When Zn2TeS (space group Cm) is calculated with r2SCAN, the lattice contribution to the thermal conductivity at 300 K, maximized over direction (Boltzmann equation, r2SCAN functional) is 12.24 W/(m·K).

When BaSr₈Ca₄ (space group #87) is calculated with r²SCAN, for the best-conducting or the mean polarisation, the first plasmon energy E_p (best-conducting or mean polarisation) is 7.78 eV.

We ran G0W0 from r²SCAN (with r²SCAN's spin-orbit coupling added) on ordered Ga₀.₂₅Al₀.₇₅N (space group #6) and found that its theoretical smallest direct gap from G0W0 with spin-orbit coupling is 5.52 eV and its theoretical energy difference between the lowest direct and fundamental quasiparticle gaps (G₀W₀ including spin–orbit coupling) is 0.00 eV.

We ran r2SCAN on the (210) facet of Rh₂UO₆ (space group #136) (remark: may be polar) and found that its surface energy per unit area is 1.57 J/m2.

When the (111) facet of Sc₆Ni₂Cd (space group #71) (no spin) is calculated with r2SCAN, the surface energy per unit area is 1.38 J/m2.

We ran r2SCAN on NaDyO₂ (space group #15) and found that its shear modulus is 66 GPa and its modulus of elasticity in tension is 163 GPa.

We ran r2SCAN on tetragonal zircon BVO (space group #141) and found that its theoretical smallest valence-to-conduction band separation at the same k-point is 2.88 eV.

We ran r2SCAN on FePS (space group #14) and found that its B_0 is 170 GPa.

We ran HSE06 on LaPN₂ (space group #15) and found that its total magnetic moment per atom is 0.00 μB/atom.

When spinel CoCr2O4 (space group Fd-3m) (temperature: 300) is calculated with HSE06 (remark: without scattering by spins), the largest eigenvalue of the κ_l tensor at 300 K (HSE06 + BTE) is 54.60 W/(m·K), the mean lattice contribution to the thermal conductivity at 300 K with all elements monoisotopic (Boltzmann equation, HSE06) is 55.29 W/(m·K), the 300 K lattice thermal conductivity (LTC) along a from the Peierls–Boltzmann equation using HSE06 is 54.60 W/(m·K), the b-axis lattice thermal conductivity at 300 K (HSE06, phonon BTE) is 54.60 W/(m·K) and the HSE06 lattice thermal conductivity κ_lat in the c direction at 300 K from the phonon Boltzmann equation is 54.60 W/(m·K).

When V2RuN (space group P63/mmc) is calculated with phonons alone in r²SCAN, at 300 K, the electron mean free path λ at 300 K (r2SCAN, with any SOC correction) is 3.7 nm and the electron-phonon resistivity ρ_e-ph at T = 300 K is 27.99 uOhm cm.

When the (121) facet of gadolinium scandate (GdScO₃) (space group #62) is calculated with r2SCAN, the surface energy per unit area is 1.34 J/m2.

When rubidium ditungstate (Rb₂W₂O₇) (space group #14) is calculated with HSE06, the theoretical band gap E_g is 3.93 eV.

We ran phonons alone in r²SCAN, at 300 K on Ti₄CN (space group #14) and found that its electron λ_mfp(300 K) is 5.0 nm and its electron-phonon resistivity ρ_e-ph at T = 300 K is 29.86 uOhm cm.

We ran an independent-particle absorption spectrum (r²SCAN, shifted to G0W0's gap) on ordered Ge₀.₂₅Si₀.₇₅ (space group #122) (remark: by direct transitions alone, 1.50 eV above the indirect gap) and found that its photon energy at which the absorption coefficient reaches 1 μm⁻¹ is 2.75 eV.

We ran Boltzmann equation in PET-MAD, on a structure that the potential relaxed and DFT didn't, with Mg's mass set to 55.9 on magnesium diphosphate (Mg₂P₂O₇) (space group #14) (temperature: 300, mass of: Mg, mass: 55.9) and found that its relative coherence contribution to the lattice thermal conductivity at 300 K (BTE, machine-learned potential, mass of one element modified) is 22.82 %, its 4ph share of the total scattering rate of heat-carrying phonons at 300 K (phonon BTE with an ML potential, mass substitution on one element) is 12.4 %, its phonon MFP at 50% κ_L accumulation at 300 K from the MLIP-based BTE with the atomic mass of one element modified is 5.7 nm, its a-axis lattice thermal conductivity at 300 K (BTE, machine-learned potential, atomic mass of one element modified) is 2.34 W/(m·K), its b-axis lattice thermal conductivity κ_lat at 300 K with mass substitution on one element (machine-learned interatomic potential, phonon BTE) is 1.73 W/(m·K) and its c-axis lattice thermal conductivity κ_l at T = 300 K from Boltzmann transport with a machine-learning force field (MLFF) and a modified mass for one atomic species is 2.38 W/(m·K).